Within HSE06@PBE, TaNbO5 [P21/m] is found to have a theoretical band-gap energy of 4.1 eV.

Within PET-OMat-S (machine-learned potential), the (010) facet of VW2CN2 [Amm2, #38] (7.1 Å thick film) is found to have a surface energy γ of 2.6 J/m².